DFT results

DFT (r2SCAN) predicts that Sb2As [P-3m1] has a compression modulus of 35 GPa.

DFT (r2SCAN) gives a (0001) slab of NiCo3 [P63/mmc] a surface energy of 2.4 J m⁻².

Measurements on TiMg2O4 (spinel, Fd-3m) find a density of 3.53 g/cm³ (X-ray density). DFT (r2SCAN) gives normal spinel TiMg2O4 (spin-restricted) a volumetric mass density of 3.62 g cm⁻³ and a cohesive energy E_c of 5.95 eV atom⁻¹.

optB86b-vdW gives AuKTe [P63/mmc] a net magnetic moment μ of 0.0 μB/atom.

DFT (r2SCAN) gives BaGe2NbN5 [P21/c] a V/N of 15 Å^3/atom.

DFT (r2SCAN) predicts that Mn2Mg3Ge2Te7 [P3m1] has a formation energy from the elements of -0.6 eV atom⁻¹.

r²SCAN+rVV10 gives RhW3P2 [P-62m] a formation energy from the elements of -0.1 eV atom⁻¹.

r²SCAN+U predicts that FeMgLi2O4 [Pmn21] has a G of 25 GPa and an elastic modulus (E) of 67 GPa.